compound  space group  functional  result
ErCmS3  Cmcm  r2SCAN shifted to the HSE06 gap  refractive index along the a axis at 589 nm 2.87; refractive index at 589 nm for light polarized along b 2.78; c-axis refractive index at 589 nm 2.74
ordered BiOBr0.5Cl0.5  P4mm  r2SCAN+rVV10 shifted to the HSE06 gap  refractive index at 589 nm (E ⊥ c) 2.56; c-axis refractive index at 589 nm 2.35
Li2Hg2TeO6  C2/m  r2SCAN shifted to the HSE06 gap  principal refractive index at 589 nm (21° from a) 1.95; refractive index at 589 nm for light polarized along b 1.96; refractive index at 589 nm at 16° to the c axis 2.28
PuCsGeTe3  P2_1/m  r2SCAN+rVV10 shifted to the HSE06 gap  refractive index at 589 nm at 12° to the c axis 2.75; refractive index at 589 nm for light polarized along b 3.16; principal refractive index at 589 nm (35° from a) 3.10
Ga3O3N  Pm  r2SCAN shifted to the HSE06 gap  principal refractive index at 589 nm (3° from a) 1.90; refractive index at 589 nm nearly normal to the ab plane 1.91; refractive index at 589 nm for light polarized along b 1.93
Rb2PbHf3O8  R3m  r2SCAN shifted to the HSE06 gap  refractive index at 589 nm (E ⊥ c) 1.99; c-axis refractive index at 589 nm 1.86
MgSiSe3  P2_1/c  r2SCAN+rVV10 shifted to the HSE06 gap  refractive index at 589 nm at 26° to the c axis 2.50; refractive index at 589 nm for light polarized along b 2.51; principal refractive index at 589 nm (49° from a) 2.57
TiMgYS4  Imma  r2SCAN shifted to the HSE06 gap  refractive index along the a axis at 589 nm 3.32; refractive index at 589 nm for light polarized along b 2.65; c-axis refractive index at 589 nm 2.84
Sr2P4O12·6H2O  P-1  r2SCAN shifted to the HSE06 gap  RI at 589 nm (almost normal to the bc plane) 1.54; refractive index at 589 nm at 7° to the c axis 1.54; index of refraction at 15° to the b-axis for a wavelength of 589 nm 1.56
SrCoAs2O7  P21/c  r2SCAN+U shifted to the HSE06 gap  refractive index at 589 nm for light polarized along b 1.77; refractive index at 589 nm nearly normal to the ab plane 1.78; principal refractive index at 589 nm (5° from a) 1.80
NaFr3Br4  Cmmm  r2SCAN+rVV10 shifted to the HSE06 gap  refractive index along the a axis at 589 nm 1.70; refractive index at 589 nm for light polarized along b 1.69; c-axis refractive index at 589 nm 1.69
Pr2LaN3  Immm  r2SCAN shifted to the HSE06 gap  refractive index along the a axis at 589 nm 2.65; refractive index at 589 nm for light polarized along b 2.63; c-axis refractive index at 589 nm 2.65
MgAcIO6  P312  r2SCAN shifted to the HSE06 gap  refractive index at 589 nm (E ⊥ c) 1.83; c-axis refractive index at 589 nm 1.84
K2InPuBr6  P21/c  r2SCAN+rVV10 shifted to the HSE06 gap  refractive index at 589 nm at 5° to the c axis 1.88; RI at 589 nm (almost normal to the bc plane) 1.89; refractive index at 589 nm for light polarized along b 1.90
SnTa3P6O24  R3  r2SCAN shifted to the HSE06 gap  refractive index at 589 nm (E ⊥ c) 1.65; c-axis refractive index at 589 nm 1.40
AlBa2S4  P-1  r2SCAN+rVV10 shifted to the HSE06 gap  index of refraction at 32° to the b-axis for a wavelength of 589 nm 2.17; refractive index at 589 nm at 18° to the c axis 2.19; RI at 589 nm (almost normal to the bc plane) 2.23
IrAgCaF6  P-31c  r2SCAN shifted to the HSE06 gap + SOC  refractive index at 589 nm (E ⊥ c) 1.65; c-axis refractive index at 589 nm 1.61
Ca3OSe2  C2/c  r2SCAN shifted to the HSE06 gap  refractive index at 589 nm for light polarized along b 2.21; principal refractive index at 589 nm (29° from a) 2.24; refractive index at 589 nm at 33° to the c axis 2.25
Cu2Y2O5  C2/m  r2SCAN shifted to the HSE06 gap  principal refractive index at 589 nm (15° from a) 1.95; refractive index at 589 nm at 37° to the c axis 2.36; refractive index at 589 nm for light polarized along b 2.91
K3AlTe3  P21/c  r2SCAN+rVV10 shifted to the HSE06 gap  refractive index at 589 nm for light polarized along b 2.25; principal refractive index at 589 nm (53° from a) 2.25; refractive index at 589 nm at 16° to the c axis 2.30
Mn2HgK3Cl9  P-3m1  r2SCAN+U+rVV10 shifted to the HSE06 gap  refractive index at 589 nm (E ⊥ c) 1.87; c-axis refractive index at 589 nm 1.86
Mo2YRbO8  P-3m1  r2SCAN shifted to the HSE06 gap  refractive index at 589 nm (E ⊥ c) 1.80; c-axis refractive index at 589 nm 1.84
NbNaKBr6  P-31c  r2SCAN+rVV10 shifted to the HSE06 gap  refractive index at 589 nm (E ⊥ c) 1.87; c-axis refractive index at 589 nm 1.90
AgCs2Br2F2  Cmce  r2SCAN+rVV10 shifted to the HSE06 gap  refractive index along the a axis at 589 nm 1.91; refractive index at 589 nm for light polarized along b 1.80; c-axis refractive index at 589 nm 1.79
C15H9NO3  P2_1  r2SCAN+rVV10 shifted to the HSE06 gap  RI at 589 nm (almost normal to the bc plane) 1.64; refractive index at 589 nm for light polarized along b 2.08; refractive index at 589 nm at 5° to the c axis 2.41
PbMnIn2I6  R3  r2SCAN+U+rVV10 shifted to the HSE06 gap  refractive index at 589 nm (E ⊥ c) 2.65; c-axis refractive index at 589 nm 2.56
CmHBr2  P63/mmc  r2SCAN+rVV10 shifted to the HSE06 gap  refractive index at 589 nm (E ⊥ c) 2.17; c-axis refractive index at 589 nm 2.08
PuSrLiCl6  P-31c  r2SCAN+rVV10 shifted to the HSE06 gap  refractive index at 589 nm (E ⊥ c) 1.69; c-axis refractive index at 589 nm 1.67
SrSF  C2/m  r2SCAN shifted to the HSE06 gap  refractive index at 589 nm for light polarized along b 1.85; refractive index at 589 nm at 31° to the c axis 1.88; principal refractive index at 589 nm (45° from a) 2.06
MgCN2  R-3m  r2SCAN shifted to the HSE06 gap  refractive index at 589 nm (E ⊥ c) 1.62; c-axis refractive index at 589 nm 2.36
DySrSi4N7  P6_3mc  r2SCAN shifted to the HSE06 gap  refractive index at 589 nm (E ⊥ c) 2.16; c-axis refractive index at 589 nm 2.17
alpha-ZrI2  -  r2SCAN+rVV10 shifted to the HSE06 gap  refractive index at 589 nm for light polarized along b 2.75; refractive index at 589 nm at 3° to the c axis 2.77; RI at 589 nm (almost normal to the bc plane) 3.66